Calculated properties

| crystal | case | method | remark | stable charge across the gap of Si [e] |
|---|---|---|---|---|
| N_Si with additional H near the SiO2/Si(001) interface of model 2 | d_int = 0.8 Å (in a-SiO2, from interface #1) | HISS | one site in one model; shallow levels aren't counted; includes a wider rearrangement of the stack; its depth differs with its charge | 0.00 |
| O vacancy near the interface of HfO2/SiO2 on Si(001) (model 2) | 1.6 Å into a-SiO2 from interface 3, where SiO2 meets HfO2 (second interface), neighbours: 1 Hf, 2 Si | r2SCAN | one site in one model; shallow levels aren't counted | 0.00 |